First-principles data

antipolar Hf0.5Zr0.5O2 (orthorhombic, Pbca, No. 61) with site occupancies of 3.12% Sc (cation) and 1.56% H (anion) (stress-free, one quasi-random Zr16Hf15ScO63H cell) was studied in r2SCAN+rVV10, where its effective coordination number of Sc equals 6.7, its mean bond length of Sc equals 2.150 Å, its effective coordination number of Hf equals 6.9, its mean bond length of Hf equals 2.135 Å, its effective coordination number of Zr equals 6.8 and its mean bond length of Zr equals 2.145 Å.
Within DFT (r2SCAN), Mg-substituted 3C-SiC (F-43m) at a doping level of 1.5×10²¹ atoms/cm³ (3.12% of Si lattice positions) (periodic array of neutral dopants, at the undoped r2SCAN lattice, no spin-orbit coupling) (remark: not checked against measurements; its carriers are neither clearly free nor bound) is found to have a shift of the conduction band edge on doping (aligned at the host's cores) of 0.104 eV, a spectral weight kept by the conduction band edge of 98 %, a share of the conduction band edge on Mg of 0.8 % and a spin splitting of the conduction band edge (minority minus majority) of 0.013 eV.
The (100) surface plane of Rh2Si (Pnma, orthorhombic) (Co2Si-type structure, axes b < a < c, 16.4 Å slab, relaxed in the 1×1 cell, cut between atomic planes 0.72 Å apart, with Rh outermost on both sides, on one of the slab's two faces, for the Si atom 0.98 Å below the outermost atom) was studied in DFT (r2SCAN), where its outward displacement from the bulk site equals 0.10 Å, its lateral displacement from the bulk site equals 0.12 Å, its Bader charge equals 1.06 e and its shortest Si-Rh distance equals 2.372 Å.
A Sc–Cl defect pair (Sc_Si–Cl_C) in 4H-carborundum (4H polytype, charge +1, spin 1/2, on the quasi-cubic site of C and the quasi-cubic site of Si, about Cs symmetry, nucleus: Si with 4 C at 1.89 to 1.90 Å and 1 Si at 2.61 Å, 2.61 Å from the atom with the most spin, mean of 2 alike) was studied in PBEsol on HSE06 geometries, where its net spin on the atom (in its Voronoi cell) equals 0.055 electrons.